First-principles data

Rb₂Al₂BiAsH₂ [Pm], -0.8% [010] uniaxial strain | DFT-HSE06 | lattice constant a: 7.019 Å | lattice constant b: 12.81 Å | lattice constant c: 7.404 Å | density: 4.082 g/cm³ | mean distance to the nearest neighbour: 2.175 Å | shortest distance from Al to its first shell of neighbours: 1.657 Å
ordered W₀.₇₅Mo₀.₂₅Si₂ [Cmmm] | DFT-r2SCAN | lattice constant a: 6.427 Å | lattice constant b: 15.61 Å | lattice constant c: 3.210 Å | density: 8.993 g/cm³ | mean distance to the nearest neighbour: 2.588 Å
NbPtAg₃Pd [Pm], Amm2 ordering | DFT-r2SCAN | lattice constant a: 3.815 Å | lattice constant b: 3.980 Å | lattice constant c: 6.779 Å | density: 12.07 g/cm³ | mean distance to the nearest neighbour: 2.747 Å
Al2NP [R3m], at 8 GPa | DFT-r2SCAN | lattice constant a: 3.383 Å | lattice constant c: 17.10 Å | density: 2.908 g/cm³ | mean distance to the nearest neighbour: 1.992 Å | shortest distance from P to its first shell of neighbours: 2.210 Å | longest distance from P to its first shell of neighbours: 2.292 Å